Computed values

[HSE] In₂SbBi (I4̄2d), neutral antisite indium on the bismuth sublattice, 32 atoms per supercell, pure elements as reference (remark: doubtful: it includes the strain energy of another functional's geometry): formation energy = 1.32 eV
[r²SCAN] orthorhombic tungsten phosphide(110), thickness t = 7.0 Å: surface energy = 2.35 J/m2
[HSE] Fe₂Co₂Al₇(010) (C2/m), thickness t = 7.4 Å (remark: doubtful: it includes the strain energy of another functional's geometry): surface energy = 1.90 J/m2
[HSE] ZnMoO₄ (zinc molybdate) (C2/c): theoretical smallest direct gap = 4.218 eV; vs lab value: ZnMoO4 (wolframite, P2/c): band gap 3.22 eV
[rev-vdW-DF2] beta-Ti3Au (Pm-3n): density of states within about 0.4 eV of the Fermi level = 1.139 states/eV per atom
[PET-OMat-S (machine-learned potential)] Ti₃Rh₂NiGaAl₂ (Amm2): shear modulus (Hill average) = 63.09 GPa, Young's modulus (Hill average) = 165.5 GPa, Poisson's ratio (Hill average) = 0.312
[r²SCAN] CsRbCd8P4Bi2 (C2/m) (remark: doubtful: it includes the strain energy of another functional's geometry): formation energy = -0.22 eV/atom
[HSE] ZrF₄ (zirconium tetrafluoride) (I4₁/amd), substitutional antimony on the zirconium site, 1 out of 8: theoretical widest gap near the Fermi level = 3.350 eV, theoretical gap between filled and empty levels = 1.605 eV, net spin moment of the cell = 1 μB, largest spin moment on one atom = 0.269 μB
[PET-OMAD-S (machine-learned potential)] V₂Mo₂Al₃ (R3̄m): lowest optical phonon at the zone centre (negative if imaginary) = 143.7 cm⁻¹
[GGA-PBEsol] RbNa₂Au₃Bi₂ (R3̄m), neutral rubidium monovacancy, 32 atoms per supercell, pure elements as reference: formation energy = 1.64 eV
[GGA-PBEsol] TaVCrCo (I4/mmm): bulk modulus = 216 GPa
[r²SCAN+D3(BJ)] ZrBrCl (R3m): volume = 23.1 Å³/atom
[N12] Zr₂WVC₄(112̄0) (R3m), thickness t = 6.3 Å: work function = 3.30 eV
[GGA-PBEsol] SrZrSbAsO₈ (Cm): mean electron effective mass = 0.61 m_e
[r²SCAN] Ga4Al3N7 (R3m), C substituting for N (site 7 of 7), 4.76% C (remark: doubtful): net spin moment of the cell = 0.120 μB, largest spin moment on one atom = 0.032 μB
[rev-vdW-DF2] Ti₂Mo₂Ru(110) (I4/mmm), thickness t = 4.4 Å (remark: doubtful: it includes the strain energy of another functional's geometry): surface energy = 2.76 J/m2
[r²SCAN] Mn₇PdN₂ (P4/mmm), substitutional oxygen on the nitrogen site, 1 out of 8: density of states within about 0.4 eV of the Fermi level = 0.774 states/eV per atom, spin polarisation near the Fermi level = 29.59 %, net spin moment of the cell = 81.87 μB, largest spin moment on one atom = 3.507 μB
[HSE] K₂IrCl₂Br₄(001) (C2/m), thickness t = 5.8 Å: largest spin moment on one atom = 0.675 μB
[HSE06+D3(BJ)] Hf₄ZrS₄Se₆ (Cm), two-dimensional (2D) nanosheet, 1-layer-thick film: theoretical smallest direct gap = 1.470 eV
[HISS] YPd2Zn4 (P42/mnm), (100) surface, 3.7 Å film: theoretical band gap = 0.00 eV
[LDA] AlB2-type manganese diboride (P6/mmm), substitutional cadmium on the manganese site, 1 out of 8: density of states within about 0.4 eV of the Fermi level = 0.312 states/eV per atom, spin polarisation near the Fermi level = 11.83 %, net spin moment of the cell = 3.73 μB, largest spin moment on one atom = 3.038 μB
[r²SCAN+rVV10] FeRh₂In(110) (Fm3̄m), thickness t = 8.7 Å: net magnetic moment = 1.11 μB/atom
[vdW-DF-cx] TiMo3Se5Te3 (P1), neutral Mo vacancy (site 1 of 3), 24-atom cell, from the pure elements (remark: doubtful: it includes the strain energy of another functional's geometry): formation energy = 4.02 eV
[GGA-PBEsol] H₂MnPCO₆ (C2/m), substitutional cadmium on the manganese site, 1 out of 4: net spin moment of the cell = 15 μB, largest spin moment on one atom = 4.327 μB